First-principles data

ScAgTe2 in P-4m2 by M06-2X => theoretical electronic band gap 4.30 eV
dicalcium diarsenate (Ca2As2O7) in C2/m, lattice parameters set to Ca2Ta2O7 values by HISS => theoretical electronic band gap 6.04 eV
Co2IrNb in P4/mmm by HSEsol => theoretical electronic band gap 0.00 eV
Mo2SnS5Se in Cm, (001) biaxial strain, ε = -3% by rVV10 => theoretical electronic band gap 0.00 eV
Nb3Ta3As3Sb2P in C2, 4 GPa by HISS => theoretical electronic band gap 0.00 eV
SrAg4Zn in P-6m2 by DFT-r2SCAN => theoretical electronic band gap 0.00 eV
AlV3Nb2 in R-3m, (11-20) biaxial strain, ε = -1.2% by r2SCAN-L => theoretical electronic band gap 0.00 eV
YGeTe in P4/nmm by DFT-r2SCAN => theoretical electronic band gap 0.00 eV
GaPt8 in I4/mmm by DFT-PBEsol => theoretical electronic band gap 0.00 eV
Ca2In2S5 in P-3m1, +1.6% biaxial strain in the (0001) plane, other dimensions held by r2SCAN+D3(BJ)-ATM => theoretical electronic band gap 1.01 eV
MoAu in Pmmn by HSE03 => theoretical electronic band gap 0.00 eV
MgCaSrPAs in Cmc21, 0.5 GPa by r2SCAN+rVV10 => theoretical electronic band gap 1.51 eV